Computed values

[r²SCAN] Mg2CaSr3Ba2Si4O16 (#156): average Bader volume of Ba = 22.6 Å^3, average Bader volume of Sr = 15.7 Å^3, average Bader volume of Ca = 12.5 Å^3, average Bader volume of Mg = 4.5 Å^3, average Bader volume of Si = 2.8 Å^3, average Bader volume of O = 14.8 Å^3
[r²SCAN] RbLiBaF4 (Cmcm): average Bader volume of Rb = 22.9 Å^3, average Bader volume of Li = 3.0 Å^3, average Bader volume of Ba = 23.7 Å^3, average Bader volume of F = 15.1 Å^3
[r²SCAN] Zr10CrSb4As (I422): average Bader volume of Zr = 17.7 Å^3, average Bader volume of Cr = 19.6 Å^3, average Bader volume of Sb = 30.3 Å^3, average Bader volume of As = 23.8 Å^3
[r²SCAN] Al2Pt8Rh (#12): average Bader volume of Rh = 14.0 Å^3, average Bader volume of Pt = 17.5 Å^3, average Bader volume of Al = 4.6 Å^3
[r²SCAN+rVV10] Bi4Sb2S9 (#15): average Bader volume of Bi = 24.4 Å^3, average Bader volume of Sb = 22.8 Å^3, average Bader volume of S = 30.1 Å^3
[r²SCAN] Zn2Au2Pd (#166): average Bader volume of Pd = 16.5 Å^3, average Bader volume of Au = 19.1 Å^3, average Bader volume of Zn = 11.3 Å^3
[r²SCAN+rVV10] CeFrS2 (#194): average Bader volume of Fr = 40.6 Å^3, average Bader volume of Ce = 20.9 Å^3, average Bader volume of S = 33.7 Å^3
[r²SCAN] Sn8AuLa4 (#25): average Bader volume of La = 24.5 Å^3, average Bader volume of Au = 26.8 Å^3, average Bader volume of Sn = 31.7 Å^3
[r²SCAN] Mg3Ca2 (#123): average Bader volume of Ca = 18.1 Å^3, average Bader volume of Mg = 37.0 Å^3
[r²SCAN+U] Fe4As5O13 (P-1): average Bader volume of Fe = 8.4 Å^3, average Bader volume of As = 18.1 Å^3, average Bader volume of O = 13.6 Å^3
[r²SCAN] WSrBa2O6 (#87): average Bader volume of Ba = 23.9 Å^3, average Bader volume of Sr = 15.4 Å^3, average Bader volume of W = 8.5 Å^3, average Bader volume of O = 14.4 Å^3
[r²SCAN] RhSr2 (#225): average Bader volume of Sr = 23.7 Å^3, average Bader volume of Rh = 49.3 Å^3
[r²SCAN] Ta2Sr4O9 (#176): average Bader volume of Sr = 17.6 Å^3, average Bader volume of Ta = 9.4 Å^3, average Bader volume of O = 16.3 Å^3
[r²SCAN] Y3Ni2Cu4 (C2/m): average Bader volume of Y = 15.5 Å^3, average Bader volume of Ni = 19.3 Å^3, average Bader volume of Cu = 18.7 Å^3
[r²SCAN] Sr7Ba5 (#25): average Bader volume of Ba = 57.6 Å^3, average Bader volume of Sr = 62.4 Å^3
[r²SCAN] V8TaHf3 (#156): average Bader volume of Hf = 15.9 Å^3, average Bader volume of Ta = 20.1 Å^3, average Bader volume of V = 15.5 Å^3